Calculated properties

pristine NiSi(010) in the Pnma setting with b as the smallest lattice parameter, surface Si atom (bonded to 4 Ni and Si, and to Ru of the adsorbate; 0.1 Å above the adsorbate-free surface's top heavy atom) beside reacted RuCp2 (rearranged), adsorbed at an areal density of 0.89/nm²
functional: r2SCAN on r2SCAN+rVV10 geometries
remark: the thin slab distorts; the surface is metastable, as it has a lower form; other products may be lower
Bader charge of Si (ground state): 0.38 e
Bader charge of Si (with the core hole, counting its charge): -0.34 e

Si(100)-(2×1) with two H atoms per dimer, one at each end, surface Si atom (bonded to 3 Si, and to S of the adsorbate; 2.8 Å below the adsorbate-free surface's top heavy atom; one of 2 alike) beside reacted SF4 (split into F2S (on Si) and 2 × F (on Si)), adsorbed at an areal density of 0.85/nm²
functional: r2SCAN on r2SCAN+rVV10 geometries
remark: other products may be lower
Bader charge of Si (ground state): 0.28 e
Bader charge of Si (with the core hole, counting its charge): -0.89 e
range of the initial-state Si 2p3/2 shifts over the like atoms (highest less lowest): 0.12 eV